First-principles data

Within HSE06, a C–C defect pair (C_i–C_i) in 4H-silicon carbide in P6_3mc (4H polytype, charge +1, spin 1/2, about Cs symmetry, nucleus: C with 1 C at 1.43 Å and 3 Si at 1.83 to 1.86 Å, 2.38 Å from the atom with the most spin) is found to have an A_iso(¹³C) of 9.25 MHz, a b(¹³C) (where A∥ = a + 2b) of 9.99 MHz, a ∫(ρ↑ − ρ↓) dV over the atom's Voronoi cell of 0.082 electrons, a s-projected spin magnetization within the atom's PAW sphere of 0.003 electrons and a p-orbital spin population in the atom's PAW sphere of 0.054 electrons.

Within r2SCAN+rVV10, a single Ti adatom on Ru(0001), with a full layer of H in fcc hollows is found to have a distance to the closest H atom at the energetically most favorable site of 2.00 angstrom, a Δz from the clean surface's topmost atom, at the most stable binding site of 0.73 angstrom, a Bader charge in the most favourable adsorption site of 1.32 e and an abs(ms) of the adatom from Hirshfeld partitioning, lowest-energy adsorption site of 0.00 Bohr magnetons.